Computed values

1. tetragonal SrTiO3 in I4/mcm, silver substituting for titanium (Ag_Ti), N↑ − N↓ equivalent to 1 μB at q = 0 and 2 μB at q = -1: r2SCAN + one-dimensional multiphonon theory with HSE06 coupling (remark: one charge is never the lowest (negative U); depends on the cell's size; may include a distortion of the host itself; other routes probably dominate; such values missed their lab check badly, and real capture can be far faster) direct NMP hole capture cross section, 300 K, charge state -1 1.1e-15 cm²
2. 4H-SiC in P63mc, sulfur-vacancy pair (S_C–V_C), hk configuration on C sites, total magnetic moment 0 μ_B for q = +2 and 1 μ_B for q = +1: HISS + one-dimensional multiphonon theory with HSE06 coupling (remark: from an extrapolated curve; other routes probably dominate; such values missed their lab check badly, and real capture can be far faster) electron capture cross-section σn at room temperature via direct multiphonon emission, defect charge q = +2 before capture 8e-19 cm²
3. α-GaN, germanium-nitrogen pair (Ge_Ga–N_i), N↑ − N↓ equivalent to 1 μB at q = +1 and 0 μB at q = 0: HSE06 + one-dimensional multiphonon theory (remark: the carrier changes its orbital on the way; from an extrapolated curve; such values missed their lab check badly, and real capture can be far faster) direct NMP hole capture cross section, 300 K, charge state 0 2.7e-18 cm², direct NMP hole capture cross section, 150 K, charge state 0 8.5e-19 cm², direct NMP hole capture cross section, 450 K, charge state 0 8e-18 cm², direct multiphonon rate coefficient for hole capture at room temperature into the defect with initial charge q = 0 2.7e-11 cm³/s, activation energy of the hole capture cross section near 300 K for charge state 0 0.06 eV
4. indium gallium zinc oxide (InGaZnO4) in P2/m, nitrogen-vacancy pair (N_O–V_Zn), cation-ordered cell, O site with 2 Ga + 2 Zn neighbours and average bond length 1.99 Å, M = 2 μB at charge +1, M = 1 μB at charge 0: DD-r2SCAN + one-dimensional multiphonon theory with HSE06 coupling (remark: one charge is never the lowest (negative U); other routes probably dominate; such values missed their lab check badly, and real capture can be far faster) electron capture cross-section σn at room temperature via direct multiphonon emission, defect charge q = +1 before capture 2e-16 cm²